Simulation summary

Calculations on a Si atom (bonded to 2 H and 2 Cl, and to 2 Cu of the surface) of intact adsorbed SiH2Cl2 on bare Cu(111) surface (at a coverage of 1.14/nm²) with RPBE ΔSCF on r2SCAN+rVV10 geometries (remark: not checked against measurements) yield a vacuum-referenced Si 2p3/2 binding-energy shift (work function of the adsorbate-free surface added) vs. gas-phase SiH2Cl2 (Si bonded to 2 H and 2 Cl) of -2.73 eV.